Simulation summary

formula & case & functional & remark & barrier height from the molecule's lowest-energy configuration adjacent to the bond [eV] \\
\hline
low-density amorphous SiO2 & reaction Si-O + NH3 → Si-NH2 + H-O of one molecule with one Si-O bond, 3-bond average, typical sites & PBE0-D3(BJ) on r2SCAN+rVV10 geometries & barely checked against measurements; the glass is a bond-switching model; probably about 0.2 eV too low, to judge by coupled cluster on molecules; at some sites the starting state may be no true minimum; at some sites it includes the molecule's move from another atom, where it may react more easily & 2.07 \\